First-principles data

In-substituted wurtzite GaN (4.17% cation-site substitution), no applied stress, one SQS realization with cell contents Ga46In2N48, uniformly poled (one domain)
functional: DFT-PBEsol
remark: not checked against measurements
C11: 336 GPa
C12: 127 GPa
C13: 93 GPa
C33: 372 GPa
C44: 89 GPa

polar orthorhombic (Pca21) Hf0.5Zr0.5O2 with Ge on 3.12% of the cation sites and Ti on 3.12% of the cation sites, 0 GPa, Hf15Zr15GeTiO64 quasirandom supercell, single configuration, single domain, 1-axis on the long axis, 3-axis on the polarization vector as defined from cubic fluorite
functional: DFT-r2SCAN
remark: not checked against measurements
C11: 287 GPa
C22: 380 GPa
C33: 384 GPa
C23: 122 GPa
C13: 78 GPa
C12: 105 GPa

wurtzite AlN with Sr on 4.17% of the cation sites and Ge on 4.17% of the cation sites, stress-free, one quasi-random Al44Sr2Ge2N48 cell, single domain
functional: DFT-HSE06
remark: not checked against measurements
C11: 369 GPa
C12: 135 GPa
C13: 109 GPa
C33: 355 GPa
C44: 110 GPa

polar orthorhombic (Pca21) ZrO2 with uncompensated vacancies on 3.12% of the O sites, (111) film at +2% biaxial strain, Zr32O62 cell, single domain, axis 1 the long one and 3 along the polarization as counted from fluorite
functional: r²SCAN+rVV10
remark: not checked against measurements
C11: 308 GPa
C22: 355 GPa
C33: 336 GPa
C23: 107 GPa
C13: 82 GPa
C12: 112 GPa